Simulation summary

Q: What does r2SCAN meta-GGA give for In2PAs (P3m1) (+3% biaxial strain in the (0001) plane, other dimensions held)?
A: The E$_{strain}$ is 21.61 meV atom⁻¹ and the mean in-plane stress σ$_{∥}$ (positive = tensile) is 3.948 GPa.

Task: estimate the HSE06@PBE result for a sheet of Hg3AsSe4I (+1% biaxial strain in its plane) (remark: doubtful).
Answer: E$_{vac}$ − E$_{VBM}$ 6.26 eV

Q: What does GGA-PBE give for Ni$_{5}$PtFeMn (P4/mmm, tetragonal) (-3% biaxial strain in the (100) plane)?
A: The net spin moment is 1.21 Bohr magnetons per atom.

Q: What does AM05 give for pyrophanite (MnTiO3) (R-3)?
A: The calculated min. direct gap is 1.276 eV.

Q: What does GGA-PBE give for Zr$_{2}$N$_{2}$O (P2$_{1}$/m, monoclinic) (+3% biaxial strain in the (001) plane, other dimensions held)?
A: The E$_{strain}$ is 32.05 meV atom⁻¹ and the mean in-plane stress σ$_{∥}$ (positive = tensile) is 12.27 GPa.

Q: What does GGA-PBEsol give for Ag (R-3m) (-3% uniaxial strain along [1-100])?
A: The DOS within ~0.2 eV of E$_{F}$ is 0.274 states/eV per atom, the average Fermi velocity is 13.24 10⁵ m/s and the tension-positive uniaxial stress is -3.185 GPa.

Task: estimate the GGA-PBE result for vanadium nitride (P6$_{3}$mc, hexagonal) (+1.5% biaxial strain in the (0001) plane, other dimensions held).
Answer: mean NN distance 1.881 Å, shortest V–neighbor distance in the first coordination shell 1.881 Å and maximum first-shell bond length around vanadium 1.958 Å

Q: What does r2SCAN meta-GGA give for VTiW$_{2}$S$_{8}$ (Cmm2, orthorhombic)?
A: The cell volume per atom is 18.6 Å3/atom.

Q: What does GGA-PBE give for CdSSe$_{4}$ (Pmn2$_{1}$, orthorhombic)?
A: The hole effective mass m$_{h}$* harmonically averaged over directions is 0.684 m_e.

Task: estimate the GGA-PBE result for TaVS5 (I4mm) (on the lattice of TaNbS5).
Answer: DOS within ~0.2 eV of E$_{F}$ 0.548 states/eV per atom, spin polarization around the Fermi energy 42.30 % and largest local spin magnetic moment μ$_{spin}$ 0.823 μ_B

Q: What does HSE06@PBE give for SnCsI$_{2}$Br (Imma, orthorhombic) (Imma order)?
A: The calculated energy gap is 0.47 eV.
Experiment gives SnCsI2Br (phase not stated) an optical gap of 1.37 eV (Tauc plot).

Task: estimate the MACE-MPA-0 (machine-learned potential) result for Mg$_{4}$As$_{2}$S (P4/mmm, tetragonal).
Answer: wavenumber of the lowest-lying optical phonon at the Brillouin zone centre (negative if imaginary) 36.04 cm^-1

Task: estimate the GGA-PBEsol result for SnCdCu$_{2}$ (P-6m2, hexagonal) (+2.4% biaxial strain in the (11-20) plane).
Answer: DOS within ~0.2 eV of E$_{F}$ 0.461 states/eV per atom, average Fermi velocity 9.444 10⁵ m/s and mean in-plane stress σ$_{∥}$ (positive = tensile) 0.937 GPa

Task: estimate the GGA-PBEsol result for MoAg (P4/mmm) (+2.4% biaxial strain in the (001) plane).
Answer: cell volume per atom 16.0 Å3/atom

Q: What does GGA-PBE give for Zn$_{3}$MgGeO$_{6}$ (R3m, rhombohedral) (on the lattice of MgZn3SnO6)?
A: The calculated energy gap is 0.29 eV.

Q: What does rev-vdW-DF2 give for ordered MoS$_{0.25}$Se$_{1.75}$ (Pm, monoclinic) (+1.5% biaxial strain in the (001) plane)?
A: The hole effective mass m$_{h}$* harmonically averaged over directions is 0.874 m_e, the E$_{strain}$ is 5.761 meV atom⁻¹ and the mean in-plane stress σ$_{∥}$ (positive = tensile) is 3.112 GPa.

Task: estimate the GGA-PBE result for In2Al2GaP5 (C2).
Answer: electron effective mass m* 0.12 m_e

Task: estimate the PBE+U result for Fe$_{3}$V$_{4}$LiO$_{12}$ (R-3, rhombohedral).
Answer: cell volume per atom 10.3 Å3/atom

Task: estimate the r2SCAN meta-GGA result for WHf$_{2}$SiO$_{8}$ (I-4m2, tetragonal) (remark: doubtful).
Answer: DOS within ~0.4 eV of E$_{F}$ 0.420 states/eV per atom

Task: estimate the GGA-PBE result for Zr$_{2}$PbCaO$_{6}$ (Amm2, orthorhombic).
Answer: hole effective mass m$_{h}$* harmonically averaged over directions 0.720 m_e

Q: What does GGA-PBEsol give for Ti$_{2}$SnSrO$_{6}$ (P4/mmm, tetragonal) (at 2 GPa)?
A: The ΔV/V$_{0}$ is -1.022 %.

Q: What does SevenNet-l3i5+D3(BJ) (machine-learned potential) give for RuLaSrBaO$_{6}$ (R3, rhombohedral) (-4.5% biaxial strain in the (0001) plane, other dimensions held)?
A: The E$_{strain}$ is 64.92 meV atom⁻¹ and the mean in-plane stress σ$_{∥}$ (positive = tensile) is -16.75 GPa.

Task: estimate the GGA-PBEsol result for InAl2P3 (I-4m2).
Answer: calculated energy gap 1.46 eV

Q: What does PET-OMat-S (machine-learned potential) give for ordered GeMgSe$_{0.5}$Te$_{1.5}$ (P4/mmm, tetragonal) (remark: without LO-TO splitting)?
A: The highest phonon wavenumber at q = 0 (without LO–TO splitting) is 236 cm^-1.

Task: estimate the PET-OMat-S (machine-learned potential) result for SnInAu (F-43m, cubic).
Answer: formation energy -0.19 eV per atom

Task: estimate the GGA-PBE result for Al$_{4}$SnZnO$_{8}$ (C2/m, monoclinic) (remark: doubtful: it includes the strain energy of another functional's geometry).
Answer: formation energy -2.17 eV per atom

Q: What does r2SCAN meta-GGA give for In6PAs2Sb3 (P3m1)?
A: The wavenumber of the lowest-lying optical phonon at the Brillouin zone centre (negative if imaginary) is 25.04 cm^-1.

Q: What does HSE06@PBE give for B1 lithium bromide (at 1.5 GPa)?
A: The calculated energy gap is 6.39 eV.
In the lab, LiBr (NaCl structure, Fm-3m) at ambient pressure shows a band gap of 7.6 eV.

Q: What does vdW-DF-cx give for AgAuPd$_{2}$ (Fm-3m, cubic)?
A: The calculated energy gap is 0.00 eV.

Task: estimate the HSE06@PBE result for lithium strontium orthosilicate (P3$_{1}$21, trigonal) (at 5 GPa).
Answer: calculated energy gap 6.68 eV

Q: What does MACE-MPA-0+D3(BJ) (machine-learned potential) give for ordered In$_{0.25}$Ga$_{0.75}$Se$_{0.5}$S$_{0.5}$ (P3m1, trigonal)?
A: The cell volume per atom is 24.7 Å3/atom.

Q: What does DFT-LDA give for AgW (Pm-3m, cubic) (at 8 GPa)?
A: The cell volume per atom is 15.2 Å3/atom.